Computed values

| compound | case | theory | remark | initial-state Ga 1s binding-energy shift (relative to its element's mean in the defect-free film) [eV] | initial-state Ga 1s binding-energy shift (relative to the same atom without the defect) [eV] |
|---|---|---|---|---|---|
| reduced-density amorphous InGaZnO4 (ρ = 5.53 g cm⁻³) | Ga atom (bonded to 4 O; 3.94 Å from the defect) at an O vacancy holding two H (charge 0; as two H on metals; the missing O was bonded to 4 In; nearest metals In at 2.1 Å, In at 2.3 Å, In at 2.3 Å, In at 2.5 Å and Zn at 3.5 Å) | r2SCAN | not checked against measurements; a learned potential made the glass; the structure isn't a minimum in HSE06; with the core hole its sign may differ | 0.18 | 0.02 |
| amorphous InGaZnO_x (In/Ga/Zn molar ratio 1/3/2) | Ga atom (bonded to 4 O; 3.41 Å from the defect) at an O vacancy holding one H (charge -1; as H on metal; the missing O was bonded to 3 Ga; nearest metals Ga at 1.6 Å, Ga at 1.8 Å, Ga at 2.1 Å, Ga at 3.4 Å and Ga at 3.6 Å) | r2SCAN | not checked against measurements; a learned potential made the glass; metals trap two of the electrons, and in HSE06 such forms are almost never as stable as charge +1; without the cell's charged background, about 0.2 eV higher per unit of positive charge; with the core hole its sign may differ | 0.43 | -0.01 |
| amorphous-phase Ga2O3 | Ga atom (bonded to 5 O; to 4 O without the defect; 2.55 Å from the defect) at interstitial H (charge +1; as a hydroxyl; nearest metals Ga at 2.4 Å, Ga at 2.5 Å, Ga at 2.6 Å, Ga at 2.6 Å and Ga at 2.7 Å) | r2SCAN | not checked against measurements; a learned potential made the glass; without the cell's charged background, about 0.2 eV higher per unit of positive charge; with the core hole its sign may differ | 0.14 | 0.20 |